{"formula": "WCrO₆", "sg": "Pmm2, #25", "xc": "r2SCAN", "remark": "doubtful: it includes the strain energy of another functional's geometry", "formation energy from the elements [eV atom⁻¹]": -1.78}
{"formula": "VCo2PtSi2", "sg": "P21/m", "xc": "PBEsol", "formation energy from the elements [eV atom⁻¹]": -0.62}
{"formula": "orthorhombic-I HfO2", "sg": "Pbca", "xc": "PBEsol", "formation energy from the elements [eV atom⁻¹]": -3.68, "measured": "HfO2 (phase not stated): formation enthalpy = -273.6 kcal/mol, or -3.955 eV/atom (298.15 K, combustion calorimetry)"}
{"formula": "Sr₂IrSnO₆", "sg": "P4/mmm, #123", "xc": "PBEsol", "formation energy from the elements [eV atom⁻¹]": -1.94}
{"formula": "AgInOSe", "sg": "Pmm2, #25", "xc": "LDA", "remark": "doubtful: it includes the strain energy of another functional's geometry", "formation energy from the elements [eV atom⁻¹]": -0.20}
{"formula": "ordered In₀.₅Ga₀.₅Te", "sg": "I4cm, #108", "xc": "vdW-DF-cx", "remark": "doubtful: it includes the strain energy of another functional's geometry", "formation energy from the elements [eV atom⁻¹]": -0.32}
{"formula": "In₃As₂Sb", "sg": "Cm, #8", "xc": "PBEsol", "formation energy from the elements [eV atom⁻¹]": -0.14}
{"formula": "Pt₇PdGeSi₇", "sg": "Pm, #6", "xc": "rev-vdW-DF2", "remark": "doubtful: it includes the strain energy of another functional's geometry", "formation energy from the elements [eV atom⁻¹]": -0.58}
{"formula": "SnReS₃Se", "sg": "P3m1, #156", "xc": "rev-vdW-DF2", "formation energy from the elements [eV atom⁻¹]": -0.28}
{"formula": "Cd4Te3Se", "sg": "R3m", "xc": "PBE", "remark": "doubtful: it includes the strain energy of another functional's geometry", "formation energy from the elements [eV atom⁻¹]": -0.29}
{"formula": "Cs₂PdBr₄", "sg": "P4/mmm, #123", "xc": "PBEsol", "formation energy from the elements [eV atom⁻¹]": -1.34}
{"formula": "NaScHf₂O₆", "sg": "Amm2, #38", "xc": "LAK", "remark": "doubtful: it includes the strain energy of another functional's geometry", "formation energy from the elements [eV atom⁻¹]": -3.43}